Calculated properties

Formula; Symmetry; System; Theory; Remark; Result
CoCuC2; Amm2; -; DFT-PBE; doubtful; "density of states within about 0.2 eV of the Fermi level 0.635 states/eV per atom; spin polarisation near the Fermi level -15.84 %"
WPI; P-6m2; 2 GPa; DFT (LDA); -; density of states within about 0.2 eV of the Fermi level 0.499 states/eV per atom
TaSiC2; R3m; -; revTPSS; -; "density of states within about 0.2 eV of the Fermi level 0.382 states/eV per atom; mean Fermi velocity 3.666 10⁵ m/s"
fluorite-type lanthanum dihydride; -; ε = +1.5% along [001], all other strain components zero; DFT-PBEsol; -; "density of states within about 0.2 eV of the Fermi level 0.323 states/eV per atom; mean Fermi velocity 5.015 10⁵ m/s; energy relative to the unstrained cell 0.921 meV/atom; uniaxial stress, positive in tension 1.357 GPa"